First-principles data

orthorhombic ordered Ga₀.₇₅Al₀.₂₅N (Fmm2), neutral Oᵢ center, 32-atom simulation cell, with respect to the elemental phases | r2SCAN | formation energy: 1.68 eV
BaAl2Te4 (P4/nbm), (100) surface, 12.7 Å film | BLYP+D3 | computed band gap: 2.09 eV
cubic MgPtPdGe (F4̄3m) | r2SCAN+rVV10 | computed band gap: 0.00 eV
monoclinic MgHf₄S₈ (C2/m), neutral Mg_Hf center (site 1 of 2), periodic cell with 26 atoms | r2SCAN | density of states within about 0.4 eV of the Fermi level: 0.278 states/eV per atom
tetragonal Hf₃Fe₂In (P4/mmm), neutral Hfᵢ center, periodic cell with 24 atoms | PBEsol (remark: doubtful) | net spin moment of the cell: 0.302 μB | largest spin moment on one atom: 0.152 μB
hexagonal Ti₄AlC₃ (P6₃/mmc), Hf_Ti center (3-fold site), Hf doping level: 4.17% | r2SCAN | lattice constant a: 3.083 Å | lattice constant c: 23.61 Å | mean distance from the doped site to its 3 nearest neighbours: 2.179 Å | change in volume per atom: 0.811 %
orthorhombic Bi₂Se₂Te (Immm), (100)-oriented surface, 6.4 Å thick film | LDA | work function: 5.32 eV
RhCu5 (Cmmm) | r2SCAN | formation energy: 0.01 eV/atom
orthorhombic Mg₂RhIn₃ (Pmma), neutral Mgᵢ center, periodic cell with 24 atoms | PBEsol | density of states within about 0.4 eV of the Fermi level: 0.298 states/eV per atom
MgHfPtPd (F-43m), neutral Pt-on-Hf antisite, 32-atom cell | PBEsol | density of states within about 0.4 eV of the Fermi level: 0.516 states/eV per atom
Ti3FeIr2 (P4/mmm), (110) surface, 8.2 Å film | PBEsol | magnetic moment: 0.07 μB/atom
triclinic Ga₇NP₂As₄ (P1), neutral V_Ga center (site 3 of 7), 28-atom simulation cell, with respect to the elemental phases | MACE-MPA-0 (machine-learned potential) | formation energy: 2.63 eV
monoclinic ordered Mo₀.₇₅W₀.₂₅Se₀.₂₅S₁.₇₅ (Cm) | GW (G₀W₀@r2SCAN) | computed band gap: 1.33 eV
tetragonal Nb₄FeP (P4/mcc) | HSE06 | density of states within about 0.4 eV of the Fermi level: 0.635 states/eV per atom
HfSnSe4, sheet | PBEsol (remark: doubtful) | work function: 5.83 eV
tetragonal Sc₅In₂Al (I4/mmm), (100)-oriented surface, 8.9 Å thick film | r2SCAN | mean distance to the nearest neighbour: 3.015 Å | distance between the film's outermost nuclei: 6.864 Å | shortest distance between two atoms: 2.937 Å
tetragonal Ga₄NbVP₂O₁₆ (I4̄) | SG4 | volume: 18.0 Å³/atom
Ir2Co (C2/m), (100) surface, 9.3 Å film | r2SCAN | density of states within about 0.2 eV of the Fermi level: 0.998 states/eV per atom | spin polarisation near the Fermi level: -16.47 % | largest spin moment on one atom: 2.151 μB
rhombohedral LuBiO₃ (R3c), (112̄0)-oriented surface, 5.9 Å thick film | HISS | computed smallest direct gap: 4.803 eV
tetragonal Ti₅Ru₄Ga (P4/mmm), neutral V_Ru center (site 2 of 2), 40-atom simulation cell, with respect to the elemental phases | r2SCAN+rVV10 | formation energy: 2.53 eV
RbErO2 (R-3m), Zr substituting for Er, 1 in 7 | SevenNet-0 (machine-learned potential) | substitution energy: 0.28 eV
Mg2Pb3S4Se (C2/m), neutral Pb vacancy (next to 3 S and 3 Se), 30-atom cell, from the pure elements | MS2 (remark: doubtful: it includes the strain energy of another functional's geometry) | formation energy: 1.86 eV
hexagonal ordered Hf₂In₀.₅Ga₀.₅N (P6̄m2), (112̄0)-oriented surface, 8.0 Å thick film | MS-B86bl (remark: doubtful: it includes the strain energy of another functional's geometry) | surface energy: 1.88 J/m2
Zr6NbMoC8 (C2/m) | HSE03 | density of states within about 0.4 eV of the Fermi level: 0.202 states/eV per atom